Q: What does r2SCAN+rVV10 give for Pb5Sb2S8 (P-3m1, trigonal)?
A: The layer thickness between outermost atomic planes is 23.79 Å, the layer strain upon isolation from the bulk is 0.0 %, the d_interlayer (bulk) is 26.49 Å and the shortest interlayer contact is 3.59 Å.

Task: estimate the r2SCAN meta-GGA result for the BaCu2As2(103) surface (I4/mmm, tetragonal) (outermost layer Cu, subsurface As).
Answer: Δz of surface Cu (positive away from the slab center) -0.79 Å

Q: What does r2SCAN+rVV10 give for C7H7LiO4 (P21/c, monoclinic)?
A: The monolayer electron affinity χ is 1.98 eV, the layer thickness between outermost atomic planes is 11.90 Å, the d_interlayer (bulk) is 12.11 Å and the shortest interlayer contact is 2.22 Å.

Task: estimate the r2SCAN+rVV10 result for Sr2NiIr (R3m, rhombohedral).
Answer: theoretical electronic band gap Eg with SOC included 0.00 eV

Q: What does DD-RSH-CAM give for the nitrogen vacancy in ScAl3N4 (Cm, monoclinic) (site 2a at 0.3 0 0.29) (remark: further charges may be stable)?
A: The ε(0/−1) − Ev is 4.88 eV, the Ec − ε(0/−1) is 0.76 eV, the ε(−1/−2) − Ev is 5.56 eV and the Ec − ε(−1/−2) is 0.09 eV.

Q: What does r2SCAN with HSE06 band edges give for magnesium at the copper position in Cu2GaAlO4 (P-3m1, trigonal) (in the growth that favours it most)?
A: The defect formation energy of the +1 charge state for EF at the valence band edge is 1.47 eV, the defect formation energy of the 0 charge state for EF at the valence band edge is 3.92 eV and the defect formation energy of the -1 charge state for EF at the valence band edge is 7.47 eV.

Task: estimate the HSE06 hybrid DFT result for a pair made of a gallium interstitial and scandium at the gallium position in hexagonal GaN (remark: Sc_Ga–Ga_i(+3) has rearranged away from the named sites).
Answer: metastable ε(+3/+2) − Ev 2.63 eV and metastable Ec − ε(+3/+2) 0.56 eV

Task: estimate the r2SCAN meta-GGA result for the Y5Ge4(110) surface (Cmce, orthorhombic) (outermost layer Y, subsurface Y and Ge).
Answer: vacuum work function 2.7 eV